Computed values

Li4Al3Ge3O12Br sodalite, calculated at 300 K by r²SCAN -> cubic anharmonic force as a percentage of the harmonic force at classical thermal displacements 16, Γ_4ph as a percentage of Γ_total for heat-carrying phonons 7, 100 × κC/(κP + κC) 8
CaSnSiO5 (C2/c), holes by HSE06 + SOC -> thermopower at 600 K for a doping level of 1e+18 cm⁻³ 754 uV/K, thermopower at 600 K for a doping level of 1e+19 cm⁻³ 556 uV/K, thermopower at 600 K for a doping level of 1e+20 cm⁻³ 357 uV/K, thermopower at 600 K for a doping level of 1e+21 cm⁻³ 160 uV/K
Cu1 Na1 S3 Zr1 (Cmcm, #63) by r²SCAN -> static εr 41.2
cesium silver antimony chloride double perovskite (Fm-3m, #225), CB electrons by HSE06 + SOC -> thermopower at 300 K for a doping level of 1e+18 cm⁻³ -487 uV/K, thermopower at 300 K for a doping level of 1e+19 cm⁻³ -291 uV/K, thermopower at 300 K for a doping level of 1e+20 cm⁻³ -118 uV/K, thermopower at 300 K for a doping level of 1e+21 cm⁻³ -29 uV/K